Computed values

- Br3 Fe1 (R-3): rev-vdW-DF2 (remark: not the ground state) volume per atom 27.0 A^3/atom